Q: What does r2SCAN ΔSCF give for an O atom (bonded to 3 Hf at 2.07 to 2.27 Å; 2.3 Å from the defect's centre; 4.7 Å into the monoclinic HfO2(010) from the electrode's outer plane) at an O vacancy (4.3 Å into the monoclinic HfO2(010) from the electrode's outer plane) in a stack of m-phase HfO2(010) film between TiN(001) contacts with 3.7 added oxygen atoms per square nanometer (remark: atoms' shifts narrowly missed their lab check; one small model of the interface; includes a wider rearrangement of the stack)?
A: The XPS binding-energy shift of O 1s from the same atom's defect-free value is -0.04 eV.

Q: What does r2SCAN ΔSCF on r2SCAN+rVV10 geometries give for an In atom (in C2H6In; bonded to 2 C, and to 3 Ir of the surface) of the adsorbed product of the step InMe3 → InMe2* + Me* on adsorbate-free Ir (111) facet (coverage 0.98 per nm²) (remark: not checked against measurements; the product may have lower forms)?
A: The core-level In 3d5/2 binding-energy shift (relative to In bonded to 3 C in gaseous InMe3, after adding the adsorbate-free surface's work function) is -1.53 eV, the initial-state part of the In 3d5/2 shift (relative to In bonded to 3 C in gaseous InMe3, after adding the adsorbate-free surface's work function) is 1.32 eV and the final-state (screening) part of the In 3d5/2 shift (relative to In bonded to 3 C in gaseous InMe3, after adding the adsorbate-free surface's work function) is -2.85 eV.

Q: What does ωB97M-V//ωB97X-D3(BJ) give for the gas-phase dissociative electron attachment e⁻ + ZnEt2(NCMe) → ZnEt(NCMe) + C2H5⁻ (NCMe: acetonitrile) (remark: not checked against measurements)?
A: The 0 K thermochemical threshold energy is 3.17 eV.

Task: estimate the transition-state theory on HSE06-D3(BJ)//r2SCAN+rVV10 result for (cyclopentadienyl)tris(dimethylamido)hafnium adsorbed on a full inhibitor layer of acetic acid (bound by AcOH + OH* → C2H3O2* + H2O; 3.4 per nm²) on amorphous SiO2 with 4.1 OH per nm² (1.45 nm² cell) (remark: not checked against measurements; one patch of a glass that a learned potential made; the slab has a lower form; with estimated vibrations).
Answer: Arrhenius activation energy for molecular desorption (250 °C) 0.71 eV, log10 of the molecular desorption rate constant in s⁻¹ at 150 °C 10.7 and log10 of the molecular desorption rate constant in s⁻¹ at 250 °C 12.3

Task: estimate the r2SCAN result for an interstitial Cu in fluorinated silica glass (SiOF) containing 7% F (charge 0, mean over cells) (remark: not checked against measurements; the glass is a bond-switching model).
Answer: migration energy barrier to a distance of 10 Å, referenced to the lowest site 0.37 eV

Task: estimate the ωB97M-V//ωB97X-D3(BJ) result for F⁺ elimination from POF⁺ in vacuum to yield PO (remark: not checked against measurements).
Answer: fragmentation energy at 0 K 11.18 eV

Task: estimate the DD-r2SCAN result for an interstitial O atom in β-Si3N4 (net spin 1 μB at charge -1 and 0 μB at charge -2) (remark: one charge is never the lowest (negative U); such values missed their lab check).
Answer: relaxation energy in charge state -1, from the equilibrium geometry of charge state -2 1.33 eV and relaxation energy in charge state -2, from the equilibrium geometry of charge state -1 2.25 eV

Task: estimate the HSE06 result for interstitial O2 in a-InGaZnO with In:Ga:Zn = 1:1:4 (mean over sites beside voids) (remark: a learned potential made the glass; not checked against measurements, and a related check on crystals missed).
Answer: (0/-2) level's depth below the conduction band minimum 0.60 eV, (0/-1) level's depth below the conduction band minimum 0.85 eV and (-1/-2) level's depth below the conduction band minimum 0.35 eV

Q: What does G0W0@r2SCAN + r2SCAN+rVV10 relaxation energies give for a F substitutional on P in In4AsP3 in P-43m (an ordered alloy) (remark: not converged with the cell's size; not checked against measurements)?
A: The (+2/0) level relative to the valence band maximum is 0.47 eV.

Q: What does PBEsol (partly with r2SCAN force constants) + T-matrix give for a La substitutional on Al in α-Al2O3 (neutral, La relaxed off the site) (remark: not checked against measurements)?
A: The resonant frequency of phonon–defect scattering is 3.4 THz.

Q: What does BEEF-vdW on rescaled rev-vdW-DF2 geometries give for a single O-for-Ti substitution 1.1 Å under the mixed Si–Ti termination of Ti5Si3(0001) (O relaxes off the site) (remark: the same calculation in rev-vdW-DF2 missed its lab check on pure metals; a whole plane shifted sideways, so it may depend on the slab's size; metastable, as the impurity lies over 1 eV lower away from the site)?
A: The substitution energy of O for Ti (O referenced to gas-phase H2O minus H2, Ti to solid Ti) is 1.55 eV and the solute segregation energy (zero at the corresponding site 3.8 Å deep, negative where this site is more stable) is -1.25 eV.

Q: What does r2SCAN+rVV10//rev-vdW-DF2 give for the reaction MoCp2* + O* → Mo(cyclo[CCHCHCHCH])(Cp)* + OH* on Mo(111) (remark: the same calculation in rev-vdW-DF2 missed its lab check)?
A: The reaction barrier referenced to the separately adsorbed reactants is 1.10 eV.

Task: estimate the RPBE//r2SCAN+rVV10 result for the reaction Cl* + H* → HCl(g) (recombinative desorption; both atoms leave one Si atom) with both atoms from the first of two neighbouring top atoms that aren't dimerised (SiH-Cl and SiH-H) on otherwise H-covered Ge(001)-2×1, with its top layer of Si (2.56 nm² cell) (remark: r2SCAN+rVV10 missed its lab check on barriers).
Answer: activation energy Ea 2.37 eV and reverse activation barrier measured from the adsorbed final state 0.57 eV

Q: What does ωB97M-V//ωB97X-D3(BJ) give for the gas-phase reaction MoOF4 + SiH(NH2)3 → MoH(O)F3 + SiF(NH2)3 (second reactant: a molecular model of a hydride on nitride; surface modeled: silicon nitride) (remark: not checked against measurements; another of the model's groups binds in the highest saddle, which may lie too low)?
A: The activation enthalpy ΔH‡ at 298 K for the singlet pathway from isolated reactants is 19.8 kJ mol⁻¹.

Task: estimate the transition-state theory on rev-vdW-DF2//r2SCAN+rVV10 result for the reaction PH3(g) → PH2* + H* (dissociative adsorption) at the two atoms of one dimer (bare Si and bare Si) on clean Si(001)-(2×1) surface with one Ga substituted just below the reaction site (2.36 nm² cell) (remark: r2SCAN+rVV10 missed its lab check on barriers; the adsorbed state is at another site).
Answer: log10 of the surface reaction rate constant in s⁻¹, starting from the adsorbed state, at 400 °C 7.5, log10 of the surface reaction rate constant in s⁻¹, starting from the adsorbed state, at 600 °C 8.6, log10 of the surface reaction rate constant in s⁻¹, starting from the adsorbed state, at 800 °C 9.4 and log10 of the surface reaction rate constant in s⁻¹, starting from the adsorbed state, at 1000 °C 9.9

Q: What does LAK on r2SCAN geometries give for an O atom (bonded to 2 In and 1 Ga; 3.90 Å from the defect) (the higher in coupling of 2 such) at interstitial H (charge -1; as H on metal; nearest metals Ga at 1.5 Å, In at 3.0 Å, Ga at 3.2 Å, Ga at 3.4 Å and Ga at 3.5 Å) in InGaZnO4 (amorphous, low density, 4.75 g/cm³) (remark: such values missed their lab check; a learned potential made the glass; usually not the lowest form at this charge)?
A: The ¹⁷O QCC (C_Q) is 3.03 MHz.